According to RPBE//rev-vdW-DF2, *H2O + *I → *HI + *OH on the mixed Al/Ir-terminated IrAl(110) surface (remark: not checked against measurements) has a surface reaction energy ΔE, each adsorbate in its own cell of 1.37 eV.
According to r2SCAN+rVV10, the reaction O-H* + Hf(MeCp)2Me(OMe) → O-Hf(MeCp)2(OMe)* + CH4 (first ligand exchange) on hydroxylated monoclinic HfO2(-111), with 2.3 terminal OH and 2.3 bridging OH per nm² (1.31 nm² cell) (remark: not checked against measurements; other bonds change too) has an energy of the separated products relative to the separated reactants of -2.72 eV, a product-complex energy relative to the separated reactants (products adsorbed, not yet desorbed) of -3.09 eV and a desorption energy of the volatile product of 0.37 eV.
According to r2SCAN+rVV10//rev-vdW-DF2, W(CO)6* + O* -> W(CO)5* + CO2* on W (110) (remark: this method puts whole depositions too far uphill) has a surface reaction energy ΔE, each adsorbate in its own cell of -4.94 eV.
At the optB88-vdW//r2SCAN+rVV10 level, the reaction O-H* + GeCl4 → O-GeCl3* + HCl on dried a-SiO2 with strained, exposed Si sites and 1.4 free OH/nm² (1.45 nm² supercell) (remark: not checked against measurements; one patch of a glass that a learned potential made; the slab has a lower form) shows an adsorbed-product state energy with respect to the isolated reactants of -0.49 eV, a reaction energy between isolated reactants and isolated products of -0.17 eV and a ΔE_des (gaseous product) of 0.33 eV.
According to RPBE//rev-vdW-DF2, the reaction RuCl2(CO)* → RuCl(CO)* + Cl* on Al-terminated RuAl(100) (remark: this method puts whole depositions too far uphill) has a surface reaction energy ΔE, each adsorbate in its own cell of -0.50 eV.
At the HSE06-D3(BJ)//r2SCAN+rVV10 level, the reaction N-H* + MoCl5 → N-MoCl4* + HCl at a full inhibitor layer of butanoic acid (bound by nPrCOOH + NH2* → C4H7O2* + NH3; 4.3 per nm²), less one molecule per cell, on amorphous Si3N4 with surface densities of 4.3 NH2 and 4.3 NH per nm² (1.16 nm² supercell) (remark: not checked against measurements; its edge-sharing tetrahedra may be unusually reactive; one patch of a glass that a learned potential made; the separated products may be too high; the slab has a lower form) shows a reaction energy between isolated reactants and isolated products of 0.62 eV.
According to HSE06-D3(BJ)//r2SCAN+rVV10, the reaction SiH3* → SiH2* + H* (decomposition of an adsorbed fragment; the group's H moves to a surface Si atom that is three or more bonds from its site, and its Si atom bonds to a surface Ge atom that is bonded to its site) at the two atoms of one dimer (Si-SiH3 and Ge-H) on otherwise clean Si(001)-2×1 (2.36 nm² cell) (remark: not checked against measurements; a bare dimer is flat rather than buckled in some state; its electronic state is in doubt) has an energy change of the reaction of 0.08 eV and a reaction energy for forming the product at the most favorable site found of -0.83 eV.
At the r2SCAN+rVV10//rev-vdW-DF2 level, H2O(a) → OH(a) + H(a) on Al3Sc(111)-Al/Sc (remark: not checked against measurements) shows a surface reaction energy ΔE, each adsorbate in its own cell of -1.28 eV.
At the r2SCAN on r2SCAN+rVV10 geometries level, the reaction Si-Si + HF → Si-F + H-Si of one molecule with one Si-Si bond in non-crystalline SiOₓ of composition x = 1.75 (Si40O70 cell) (cleaving one typical 2.32 Å bond, attacked Si center with 3 O and 1 Si ligands, leaving Si with 3 O and 1 Si, angles to the bond at the leaving atom 104°, 114° and 115°) (remark: the same calculation in r2SCAN+rVV10 missed its lab check on reaction energies; the glass is a bond-switching model) shows a reaction energy relative to the gas-phase molecule and the pristine glass (negative = exothermic) of -0.81 eV.
At the RPBE//rev-vdW-DF2 level, the H-transfer step from adsorbed CH2CHC to the Ru(0001) surface, CH2CHC* → CHCHC* + H* (remark: not checked against measurements) shows a surface reaction energy ΔE, each adsorbate in its own cell of -0.17 eV.
According to RPBE//rev-vdW-DF2, the reaction SiCl3CH3* → CH3* + SiCl3* on Ir(111) (remark: not checked against measurements) has a surface reaction energy ΔE, each adsorbate in its own cell of -0.66 eV.
According to optB88-vdW//rev-vdW-DF2, the reaction Ta(N(CH3)2)2(NH3)* → Ta(N(CH3)2)2* + NH3* on N-terminated ε-TaN(10-11) (remark: this method puts whole depositions too far uphill) has a surface reaction energy ΔE, each adsorbate in its own cell of -0.47 eV.
At the RPBE//rev-vdW-DF2 level, the dissociation of adsorbed SiH3SiHSiH3 into adsorbed SiH3SiH and SiH3 on the Si-terminated Mo3Si(110) surface (remark: not checked against measurements; an adsorbate has partly split) shows a surface reaction energy ΔE, each adsorbate in its own cell of -0.60 eV.
At the ωB97M-V//r2SCAN+rVV10 level, the reaction O-H* + InMe3 → O-InMe2* + CH4 (InMe3 = trimethylindium) on a-Al2O3 with a surface OH coverage of 7.2 per nm² (1.11 nm² supercell) (remark: not checked against measurements; one patch of a glass that a learned potential made; the slab has a lower form) shows an adsorbed-product state energy with respect to the isolated reactants of -2.56 eV, a reaction energy between isolated reactants and isolated products of -2.31 eV and a ΔE_des (gaseous product) of 0.25 eV.
According to PBE0-D3(BJ) on r2SCAN+rVV10 geometries, the reaction Si-N + HF → Si-F + H-N of one molecule with one Si-N bond in amorphous-phase Si2N2O (one 1.73 Å bond picked for low TS energy and forming Si–N–Si angles of 116° and 123°, with 3 O and 1 N on the attacked Si and 3 Si on the leaving N) (remark: the same calculation in r2SCAN+rVV10 missed its lab check on reaction energies; a learned potential made the glass; the attacked bond doesn't fully break) has a reaction energy relative to the gas-phase molecule and the pristine glass (negative = exothermic) of -0.35 eV.
According to r2SCAN+rVV10//rev-vdW-DF2, the H-transfer step from adsorbed CH3 to the Mo(321) surface, CH3* → CH2* + H* (remark: not checked against measurements) has a surface reaction energy ΔE, each adsorbate in its own cell of -0.16 eV.
At the RPBE//rev-vdW-DF2 level, the reaction H2* + Cl* → HCl* + H* on Al-terminated θ-CuAl2(001) (remark: not checked against measurements) shows a surface reaction energy ΔE, each adsorbate in its own cell of 1.28 eV.
At the r2SCAN+rVV10 level, the reaction benzotriazole → C6H4N3* + H* (by C-H scission) on bare Cu(111) (0.88 nm² cell) (remark: not checked against measurements) shows an adsorbed-product state energy with respect to the isolated reactants of -0.78 eV.
At the r2SCAN+rVV10//rev-vdW-DF2 level, CH2CH* dissociation to CH2* + CH* on Si-terminated WSi2(112) (tetragonal phase) (remark: not checked against measurements; the surface itself rearranges) shows a surface reaction energy ΔE, each adsorbate in its own cell of -0.48 eV.
According to rev-vdW-DF2 on r2SCAN+rVV10 geometries, the reaction Si-N + NH3 → Si-NH2 + H-N of one molecule with one Si-N bond in amorphous SiOCN with 11% H (modelled as Si40O40N18C10H14) (mean over 3 typical bonds) (remark: the same calculation in r2SCAN+rVV10 missed its lab check on reaction energies; the glass is a bond-switching model; at some sites the attacked bond doesn't fully break) has a reaction energy relative to the gas-phase molecule and the pristine glass (negative = exothermic) of 1.50 eV.
At the rev-vdW-DF2 level, the reaction Ti(CH3)(NH2)Cl3* → Ti(CH3)Cl3* + NH2* on N/Ti-terminated TiN(100) (remark: this method puts whole depositions too far uphill) shows a surface reaction energy ΔE, each adsorbate in its own cell of 0.21 eV.
According to rev-vdW-DF2, CH2NH(a) → CHNH(a) + H(a) on NiAl(110)-Al/Ni (remark: not checked against measurements) has a surface reaction energy ΔE, each adsorbate in its own cell of -0.06 eV.
According to optB88-vdW//rev-vdW-DF2, AlHCl2(a) → AlHCl(a) + Cl(a) on CoAl(110)-Al/Co (remark: this method puts whole depositions too far uphill) has a surface reaction energy ΔE, each adsorbate in its own cell of -0.21 eV.
According to r2SCAN+rVV10//rev-vdW-DF2, the formation of Mo(NH)* and F* from Mo(NH)F* on the Mo/N-terminated β-Mo2N(001) slab (remark: this method puts whole depositions too far uphill; the program warned about an electronic state) has a surface reaction energy ΔE, each adsorbate in its own cell of 1.16 eV.
According to optB88-vdW//rev-vdW-DF2, SiCl2I(a) → SiClI(a) + Cl(a) on NiSi(111)-Ni/Si (remark: not checked against measurements; the surface itself rearranges; a bond is so stretched that an adsorbate may be little more than its pieces) has a surface reaction energy ΔE, each adsorbate in its own cell of -0.61 eV.
According to RPBE//rev-vdW-DF2, the dissociation of adsorbed Al(CH3)3 into adsorbed Al(CH3)2 and CH3 on the Al-terminated Al3Ti(110) surface (remark: this method puts whole depositions too far uphill) has a surface reaction energy ΔE, each adsorbate in its own cell of -0.25 eV.
According to r2SCAN+rVV10//rev-vdW-DF2, the surface reaction CpH(ads) → Cp(ads) + H(ads) on CoSi2(110) with Co/Si termination (remark: not checked against measurements) has a surface reaction energy ΔE, each adsorbate in its own cell of 0.19 eV.
At the rev-vdW-DF2 level, the reaction SiI3N(C(CH3)(NCH(CH3)2))(CH(CH3)2)* → SiI2N(C(CH3)(NCH(CH3)2))(CH(CH3)2)* + I* on Co/Si-terminated CoSi(100) (remark: not checked against measurements; an adsorbate has partly split; a lower, chelated state may have been missed) shows a surface reaction energy ΔE, each adsorbate in its own cell of -1.07 eV.
According to HSE06-D3(BJ)//r2SCAN+rVV10 with a CCSD(T) cluster correction, the reaction H(g) + H* → H2(g) (abstraction by a radical) at a surface Si atom on H-terminated Si(001)-(2×1) under +3.0% in-plane strain (2.51 nm² surface cell) (remark: not checked against measurements) has an energy of the separated products relative to the separated reactants of -1.13 eV, a product-complex energy relative to the separated reactants (products adsorbed, not yet desorbed) of -1.16 eV and a desorption energy of the volatile product of 0.03 eV.
According to r2SCAN+rVV10//rev-vdW-DF2, dissociation of adsorbed SiClCH3 into SiCH3* and Cl* on Si-terminated C54 TiSi2(111) (remark: not checked against measurements) has a surface reaction energy ΔE, each adsorbate in its own cell of 0.19 eV.
According to RPBE//rev-vdW-DF2, N2H4* → 2 NH2* on Cl-precovered Rh(111) (4.0 Cl/nm²) (surface cell area 1.01 nm²) (remark: not checked against measurements) has a surface reaction energy ΔE, each adsorbate in its own cell of -0.91 eV.
According to rev-vdW-DF2, Ni(CH2CHCH2)2(ads) → Ni(CH2CHCH2)(CH2CCH2)(ads) + H(ads) on Si-terminated NiSi2(111) (remark: this method puts whole depositions too far uphill) has a surface reaction energy ΔE, each adsorbate in its own cell of 0.21 eV.